First-principles data

With r2SCAN+D3(BJ), we obtain for AsSeF (P21/m) a mean distance from the F site to its 3 nearest neighbours of 2.443 Å.